{"compound": "Ru-Zn compound Ru3Zn", "space_group": "P2_1/m", "system": "(001) slab", "method": "learned potential, on a structure that it relaxed and DFT didn't", "CO adsorption energy from a machine learning potential (structure relaxed with that potential, not DFT) [eV]": -0.73}
{"compound": "Hf-Os-Au compound Hf3Os2Au2", "space_group": "I4/mmm", "system": "(001) slab, slab: large", "method": "learned potential, on a structure that it relaxed and DFT didn't", "CO adsorption energy from a machine learning potential (structure relaxed with that potential, not DFT) [eV]": -0.31}
{"compound": "Au2AlO2", "space_group": "P-3m1", "system": "(0001) surface", "method": "learned potential, on a structure that it relaxed and DFT didn't", "CO adsorption energy from a machine learning potential (structure relaxed with that potential, not DFT) [eV]": -0.58}
{"compound": "Rh-Au-Sn compound RhAuSn2", "space_group": "P-3m1", "system": "(10-10) slab", "method": "learned potential, on a structure that it relaxed and DFT didn't", "CO adsorption energy from a machine learning potential (structure relaxed with that potential, not DFT) [eV]": -0.91}
{"compound": "Ti2RuOs", "space_group": "Fm-3m", "system": "(110) surface", "method": "learned potential, on a structure that it relaxed and DFT didn't", "CO adsorption energy from a machine learning potential (structure relaxed with that potential, not DFT) [eV]": -2.19}
{"compound": "Ir2SnSb2 (iridium tin antimonide)", "space_group": "P6_3/mmc", "system": "(0001) slab", "method": "learned potential, on a structure that it relaxed and DFT didn't", "CO adsorption energy from a machine learning potential (structure relaxed with that potential, not DFT) [eV]": -0.83}
{"compound": "NbRh4Zn5", "space_group": "Cmmm", "system": "(010) surface", "method": "learned potential, on a structure that it relaxed and DFT didn't", "CO adsorption energy from a machine learning potential (structure relaxed with that potential, not DFT) [eV]": -0.20}
{"compound": "Ru2Al2Si", "space_group": "I4mm", "system": "(001) surface", "method": "learned potential, on a structure that it relaxed and DFT didn't", "CO adsorption energy from a machine learning potential (structure relaxed with that potential, not DFT) [eV]": -0.90}
{"compound": "Mg2Rh2Hg", "space_group": "Cmcm", "system": "(010) surface", "method": "learned potential, on a structure that it relaxed and DFT didn't", "CO adsorption energy from a machine learning potential (structure relaxed with that potential, not DFT) [eV]": -0.09}
{"compound": "Pt-Sn compound Pt2Sn3", "space_group": "P6_3/mmc", "system": "(0001) slab", "method": "learned potential, on a structure that it relaxed and DFT didn't", "CO adsorption energy from a machine learning potential (structure relaxed with that potential, not DFT) [eV]": -0.12}
{"compound": "RhAuIn3", "space_group": "P3m1", "system": "(11-20) surface", "method": "learned potential, on a structure that it relaxed and DFT didn't", "CO adsorption energy from a machine learning potential (structure relaxed with that potential, not DFT) [eV]": -1.33}
{"compound": "TiW2Au", "space_group": "P4/nmm", "system": "(110) surface", "method": "learned potential, on a structure that it relaxed and DFT didn't", "CO adsorption energy from a machine learning potential (structure relaxed with that potential, not DFT) [eV]": -1.89}
{"compound": "Ta2NbN3", "space_group": "P-62m", "system": "(11-20) surface", "method": "learned potential, on a structure that it relaxed and DFT didn't", "CO adsorption energy from a machine learning potential (structure relaxed with that potential, not DFT) [eV]": -2.07}
{"compound": "BaMnO2 (barium manganese oxide)", "space_group": "P3_121", "system": "(01-12) slab, slab: large", "method": "learned potential, on a structure that it relaxed and DFT didn't", "CO adsorption energy from a machine learning potential (structure relaxed with that potential, not DFT) [eV]": -1.00}
{"compound": "Zr2IrAu3", "space_group": "Amm2", "system": "(100) surface", "method": "learned potential, on a structure that it relaxed and DFT didn't", "CO adsorption energy from a machine learning potential (structure relaxed with that potential, not DFT) [eV]": -1.78}
{"compound": "Zr-Ni-Al compound Zr2NiAl3", "space_group": "R-3m", "system": "(02-21) slab", "method": "learned potential, on a structure that it relaxed and DFT didn't", "CO adsorption energy from a machine learning potential (structure relaxed with that potential, not DFT) [eV]": -2.03}
{"compound": "IrSnGe3", "space_group": "P3121", "system": "(10-11) surface", "method": "learned potential, on a structure that it relaxed and DFT didn't", "CO adsorption energy from a machine learning potential (structure relaxed with that potential, not DFT) [eV]": -1.38}
{"compound": "Zr-Ir-Hg compound ZrIrHg", "space_group": "Cmcm", "system": "(001) slab", "method": "learned potential, on a structure that it relaxed and DFT didn't", "CO adsorption energy from a machine learning potential (structure relaxed with that potential, not DFT) [eV]": -1.53}
{"compound": "Ir-Pd-Al-Bi compound IrPd3Al2Bi", "space_group": "P4/nmm", "system": "(001) slab", "method": "learned potential, on a structure that it relaxed and DFT didn't", "CO adsorption energy from a machine learning potential (structure relaxed with that potential, not DFT) [eV]": -0.90}
{"compound": "V4Pd2C3 (vanadium palladium carbide)", "space_group": "C2/m", "system": "(001) slab", "method": "learned potential, on a structure that it relaxed and DFT didn't", "CO adsorption energy from a machine learning potential (structure relaxed with that potential, not DFT) [eV]": -1.89}
{"compound": "ZrIrPt2", "space_group": "P4/mmm", "system": "(111) surface", "method": "learned potential, on a structure that it relaxed and DFT didn't", "CO adsorption energy from a machine learning potential (structure relaxed with that potential, not DFT) [eV]": -2.16}
{"compound": "Pd2PtAl6", "space_group": "P-3m1", "system": "(0001) surface", "method": "learned potential, on a structure that it relaxed and DFT didn't", "CO adsorption energy from a machine learning potential (structure relaxed with that potential, not DFT) [eV]": -0.42}
{"compound": "TlCu3S2 (thallium copper sulfide)", "space_group": "C2/m", "system": "(100) slab", "method": "learned potential, on a structure that it relaxed and DFT didn't", "CO adsorption energy from a machine learning potential (structure relaxed with that potential, not DFT) [eV]": -0.17}
{"compound": "Rh-Au-Pb compound RhAuPb2", "space_group": "P-3m1", "system": "(10-10) slab", "method": "learned potential, on a structure that it relaxed and DFT didn't", "CO adsorption energy from a machine learning potential (structure relaxed with that potential, not DFT) [eV]": -1.11}